Calculated properties

With DFT (r2SCAN), we obtain for the C-B pair (C_i–B_C) in cubic diamond (carbon) (charge 0, C1 but nearly Cs symmetry, local vibrational mode: the highest of 2, mainly a stretch of C-C) a ν_harm of 2099 cm⁻¹, a harmonic LVM frequency (defect carbon as ¹³C instead of ¹²C) of 2053 cm⁻¹ and a harmonic vibrational frequency with carbon-13 substituted for carbon-12 at a neighboring site 1.25 Å from the defect's carbon atom of 2070 cm⁻¹.
Calculations on a surface Zn atom (bonded to 3 O, and to N of the adsorbate; 1.4 Å below the adsorbate-free surface's top heavy atom) beside intact adsorbed pyridine on hydroxylated w-ZnO(0001) with a bridging OH coverage of 5.6 nm⁻² (coverage 0.92 per nm²) with r2SCAN ΔSCF on r2SCAN+rVV10 geometries (remark: the slab has an unscreened polarization field; the slab's own field lowers the top's lines by roughly 0.2 eV against the substrate's; its calibration, in a metal, may not carry over; a bond of the surface opens) yield a Zn 2p3/2 BE (vs. E_vac of the adsorbate-free surface, one-point calibration to experiment) of 1024.39 eV.
Calculations on the densely packed step exposing a triangular microfacet (step B) on the (111) facet of Ni (nickel) [Fm-3m] (unreconstructed, one layer high, from the vicinal (553) surface with terraces 9.2 Å wide, for the Ni atom with 7 neighbours within 2.94 Å) with DFT (PBEsol) yield a z − z_bulk (z along the outward normal of the vicinal surface) of -0.10 Å, an average relative bond-length change Δd/d_bulk of -1.9 %, a centre of the occupied d band (εd − EF) of -1.69 eV and a site-resolved magnetic moment of 0.74 Bohr magnetons.
With PBEsol ΔSCF on r2SCAN+rVV10 geometries, we obtain for a Si atom (bonded to N and 3 C; one of 2 alike) of intact adsorbed SiMe3(NHSiMe3) on bare AlN(10-10) (coverage 0.59 per nm²) (remark: not checked against measurements; at best metastable, as a reacted form is lower) a core-level Si 2p3/2 binding-energy shift relative to Si bonded to N and 3 C in gaseous SiMe3(NHSiMe3) of 0.67 eV.
With r2SCAN molecular dynamics, we obtain for the recoil ejection of Br from the surface of initially clean asymmetric-dimer Si(100)-p(2×2) with Br added to a coverage of 1.7 × 10¹⁴ atoms/cm² (kick along the outward normal to the Br atom, which has 1 Br-Si bond to the surface and is outermost, 1.18 nm² cell at 0 K) (remark: not checked against measurements) an outward kinetic energy of escaped bromine (estimated, 4.976 eV recoil) of 0.24 eV and an outward kinetic energy of escaped bromine (estimated, 5.395 eV recoil) of 0.74 eV.
Calculations on the Cl-As pair (Cl_C–As_Si) in 4H-silicon carbide (on the hexagonal site of C and the hexagonal site of Si, net spin 1 μB at charge +1 and 0 μB at charge 0) with hybrid DFT (HSE06) (remark: depends on the cell's size; such energies were too low in their lab check) yield a photon energy of vertical emission on electron capture at charge +1, if radiative of 0.28 eV, a Franck-Condon photoionization energy for electron release from charge 0 of 1.08 eV, a classical (Franck-Condon) emission energy for radiative hole capture at charge 0 of 2.06 eV and a vertical optical ionization energy, hole to the valence band, initial charge state +1 of 2.86 eV.
Calculations on an O atom (neighbours In at 2.08 Å (which has 5 O), In at 2.08 Å (6 O), Zn at 2.15 Å (5 O), In at 2.50 Å (5 O); 3.76 Å from the defect) at an O vacancy (charge 0; the missing O was bonded to 3 In and 1 Ga; nearest metals In at 1.7 Å, In at 2.3 Å, Ga at 2.5 Å, Ga at 2.8 Å and In at 2.8 Å) in a-InGaZnO (In:Ga:Zn = 2:3:1) with DFT (r2SCAN) (remark: not checked against measurements; a learned potential made the glass; with the core hole its sign may differ) yield an initial-state contribution to the O 1s binding energy shift from the average over O atoms in the defect-free film of -0.41 eV and an O 1s BE shift (initial state only, same atom, defective minus pristine) of -0.63 eV.
With HSE06 on r2SCAN geometries, we obtain for a Ga atom (bonded to 5 O at 1.86 to 2.21 Å) in amorphous In-Ga mixed oxide with a molar In-to-Ga ratio of 1:5 (defect-free, quenched sample 8) (remark: such values missed their lab check; a learned potential made the glass) a ⁷¹Ga quadrupolar coupling constant C_Q of -25.4 MHz.
Calculations on Ga replacing Hf near the interface of an amorphous HfO2 layer on amorphous InGa3Zn2O8 (1.5 Å into the amorphous HfO2 from interface 2, at a site bonded to 6 O, Fermi level at the VBM of amorphous InGa3Zn2O8, against α-Ga and hcp Hf) with HISS (remark: one site in one model; a hybrid's energy for a metal is a doubtful reference; not checked against measurements) yield an E_form(q = +1) of 5.43 eV and an E_form(q = -1) of 9.12 eV.
Calculations on vanadium (V, which isn't a vacancy) on Hf's site in HfSiO4 [I41/amd] (charge 0, spin 1/2, about D2d symmetry, nucleus: Hf with 8 O at 2.11 to 2.27 Å, 3.58 Å from the atom with the most spin, mean of 4 alike) with PBEsol on HSE06 geometries (remark: hardly checked against measurements for such a metal; the isotropic part lacks core polarization) yield a ¹⁷⁷Hf Fermi contact hyperfine interaction of 0.67 MHz and a dipolar ¹⁷⁷Hf hyperfine coupling constant T (A∥ = a_iso + 2T) of -0.15 MHz.
With r2SCAN ΔSCF on r2SCAN+rVV10 geometries, we obtain for an F atom (in C5HF6O2; bonded to C; one of 6 alike) of reacted hexafluoroacetylacetone (enol) (split into C5HF6O2 (on Al) and H (on O)) on bare α-Al2O3 (0001) substrate (coverage 0.73 per nm²) (remark: not checked against measurements; other products may be lower) a F 1s chemical shift relative to F bonded to C in gas-phase Hhfac, mean over 6 alike atoms of -0.69 eV, an initial-state part of the F 1s shift (relative to F bonded to C in gaseous Hhfac, a mean over 6 such atoms) of 0.07 eV and a final-state (screening) part of the F 1s shift (relative to F bonded to C in gaseous Hhfac, a mean over 6 such atoms) of -0.76 eV.
With hybrid DFT (HSE06), we obtain for Al on Sn's site next to Ta on Sn's site in rutile SnO2 [P42/mnm] (charge +1, spin 1/2, about Cs symmetry, nucleus: Ta with 6 O at 1.92 to 2.06 Å, part of the defect, 4.7 Å from the atom with the most spin) (remark: transition-metal guests' couplings missed their lab check; the isotropic part lacks core polarization; in a test radical the isotropic part was over 25% off the all-electron value) an axial component b of the ¹⁸¹Ta hyperfine tensor (A∥ = A_iso + 2b) of 0.08 MHz.